At the LAK with a full core hole on r2SCAN geometries level, an O atom (neighbours Ga at 1.83 Å (which has 4 O), Ga at 1.93 Å (5 O), Ga at 1.99 Å (5 O); 2.71 Å from the defect) at an O vacancy (charge +2; the missing O was bonded to 1 In and 2 Ga; nearest metals In at 2.0 Å, Ga at 2.7 Å, Ga at 3.0 Å, Ga at 3.2 Å and Ga at 3.7 Å) in amorphous InGaZnO4 of low density (4.75 g/cm³) (remark: such values missed their lab check; a learned potential made the glass; includes a lasting rearrangement of the glass) shows a defect-induced shift of the same atom's O K-edge onset of -0.67 eV and a ΔE_centroid (O K-edge XAS, relative to the same atom without the defect) of 0.13 eV.